First-principles data

| Formula | Symmetry | System | Functional | Result |
|---|---|---|---|---|
| Mn$_{2}$CoInN | P4/mmm | ε$_{biax}$ = +2% in the (001) plane | PBEsol+DMFT | largest lasting moment of a d shell in the paramagnet 2.449 μB; largest instantaneous moment of a d shell 2.924 μB |
| SmFeSi | P4/nmm | - | PBEsol+DMFT | largest lasting moment of a d shell in the paramagnet 0.291 μB; largest instantaneous moment of a d shell 1.711 μB; mass enhancement of the quasiparticles 1.279 |
| Mn$_{2}$Al$_{3}$Ga$_{3}$ | C222 | ε$_{biax}$ = +1.2% in the (001) plane | PBEsol+DMFT | largest lasting moment of a d shell in the paramagnet 1.882 μB; largest instantaneous moment of a d shell 2.535 μB |
| PbNiO$_{3}$ (lead nickelate) | Pm$\bar{3}$m | - | PBEsol+DMFT | largest lasting moment of a d shell in the paramagnet 0.266 μB; largest instantaneous moment of a d shell 1.293 μB; mass enhancement of the quasiparticles 1.291 |
| Ba$_{2}$LaCoO$_{6}$ | Fm$\bar{3}$m | ε$_{biax}$ = +1% in the (001) plane | PBEsol+DMFT | largest lasting moment of a d shell in the paramagnet 1.958 μB; largest instantaneous moment of a d shell 2.318 μB |
| Sr$_{2}$Mo$_{2}$CP$_{2}$ | C2/m | ε$_{biax}$ = -1% in the (100) plane | PBEsol+DMFT | largest lasting moment of a d shell in the paramagnet 0.257 μB; largest instantaneous moment of a d shell 1.756 μB; mass enhancement of the quasiparticles 1.199 |
| NbW2B6 | R-3m | - | PBEsol+DMFT | largest lasting moment of a d shell in the paramagnet 0.076 μB; largest instantaneous moment of a d shell 1.672 μB; mass enhancement of the quasiparticles 1.021 |
| CoPt$_{4}$Ni$_{3}$ | I4/mmm | at 3 GPa | PBEsol+DMFT | largest lasting moment of a d shell in the paramagnet 1.328 μB; largest instantaneous moment of a d shell 1.817 μB; mass enhancement of the quasiparticles 1.975 |